DFT results

Q: What does TASK give for an O-vacancy defect with NH added, near the a-HfO2/a-In2O3 heterointerface (within non-crystalline In2O3, 2.4 Å from interface no. 1) (remark: one site in one model; a metastable level in HSE06; the glass itself may hold the carrier; the passivant doesn't stay bonded at the defect; includes a wider rearrangement of the stack; its depth differs with its charge; the same calculation in HSE06 missed its lab check)?
A: The transition level above valence band of amorphous In2O3 (+2/+1) is 1.47 eV.